DFT results

With HSE, we obtain for tetragonal Sc2W (space group I4/mmm, no. 139) a formation energy of 0.39 eV/atom.

With GGA-PBEsol, we obtain for tetragonal PbGeTe6 (space group P4/mmm, no. 123) a formation energy of -0.05 eV/atom.

Calculations on MnCo4Al5 (space group P4/mmm) with OFR2 (remark: doubtful: it includes the strain energy of another functional's geometry) yield a formation energy of -0.55 eV/atom.

With r²SCAN, we obtain for rhombohedral CsKInBi (space group R3m, no. 160) a formation energy of -0.31 eV/atom.

Calculations on monoclinic C4H4Cl2HgN2 (space group C2/c, no. 15) with r2SCAN+D3(BJ) yield a formation energy of -0.16 eV/atom.

Calculations on trigonal Ti3VSe3Te5 (space group P3m1, no. 156) with r2SCAN+rVV10 yield a formation energy of -0.80 eV/atom.

Calculations on orthorhombic LiTlO (space group Pmmn, no. 59) with r2SCAN+D3(BJ) yield a formation energy of -1.34 eV/atom.

With MACE-MPA-0 (machine-learned potential), we obtain for AlNbC2 (space group P4/mmm) a formation energy of 0.02 eV/atom.

Calculations on trigonal CaYZn2Ga2 (space group P-3m1, no. 164) with r²SCAN yield a formation energy of -0.58 eV/atom.

With GGA-PBEsol, we obtain for GdTiO3 (space group P63/mmc) a formation energy of -3.25 eV/atom.

Calculations on monoclinic Sr4Mg4SnGe3 (space group Pm, no. 6) with GGA-PBEsol yield a formation energy of -0.57 eV/atom.

Calculations on CaAg2S4 (space group I41/a) with GGA-PBEsol yield a formation energy of -0.53 eV/atom.

Calculations on hexagonal V2Rh2GaAl (space group P-6m2, no. 187) with GGA-PBEsol yield a formation energy of -0.54 eV/atom.

With r2SCAN+SOC, we obtain for Ba2Au3Al4As (space group P-4m2) a formation energy of -0.68 eV/atom.

With SCAN, we obtain for tetragonal Ni3Ga (space group I4/mmm, no. 139) (remark: doubtful: it includes the strain energy of another functional's geometry) a formation energy of -0.25 eV/atom.

With HSE, we obtain for In3PBi2 (space group P4/mmm) a formation energy of 0.16 eV/atom.

Calculations on hexagonal Zr6ZnSb2 (space group P-62m, no. 189) with PET-OMat-S (machine-learned potential) yield a formation energy of -0.51 eV/atom.

Calculations on rhombohedral HfPd4Sn3 (space group R-3m, no. 166) with GGA-PBEsol yield a formation energy of -0.55 eV/atom.

Calculations on W2Nb3Ni (space group Pmmm) with PET-OMat-S (machine-learned potential) yield a formation energy of 0.27 eV/atom.

With r²SCAN, we obtain for cubic Pd2CoSn (space group F-43m, no. 216) a formation energy of -0.21 eV/atom.

Calculations on VFeIrNi (space group Pmmm) with LDA (remark: doubtful: it includes the strain energy of another functional's geometry) yield a formation energy of -0.33 eV/atom.

Calculations on Mn3PtN (space group P-4m2) with GGA-PBEsol yield a formation energy of -0.45 eV/atom.

Calculations on rhombohedral BeCd6S7 (space group R3, no. 146) with optPBE-vdW yield a formation energy of -0.79 eV/atom.

With r²SCAN, we obtain for tetragonal AgSbF4 (space group P4/mmm, no. 123) a formation energy of -1.98 eV/atom.

With HSE, we obtain for ScPd6Ge2 (space group P-62m) a formation energy of -0.75 eV/atom.

With TM, we obtain for orthorhombic Zr3TiHf2Ge4 (space group Amm2, no. 38) (remark: doubtful: it includes the strain energy of another functional's geometry) a formation energy of -0.89 eV/atom.

With PET-OMAD-S (machine-learned potential), we obtain for orthorhombic Cu2In3Sn (space group Cmmm, no. 65) a formation energy of 0.18 eV/atom.

Calculations on tetragonal IrNiSi (space group P4/nmm, no. 129) with LDA yield a formation energy of -0.54 eV/atom.

With PET-MAD-S 1.6 (machine-learned potential), we obtain for trigonal NaCaLuF6 (space group P3, no. 143) a formation energy of -4.08 eV/atom.

With LDA, we obtain for orthorhombic Ti2TaAl3 (space group Cmmm, no. 65) (remark: doubtful: it includes the strain energy of another functional's geometry) a formation energy of -0.36 eV/atom.

Calculations on Cu2Sn2P3Sb (space group C2) with MACE-MPA-0 (machine-learned potential) yield a formation energy of -0.01 eV/atom.

Calculations on cubic Ba2InNbO6 (space group Fm-3m, no. 225) with r²SCAN yield a formation energy of -2.95 eV/atom.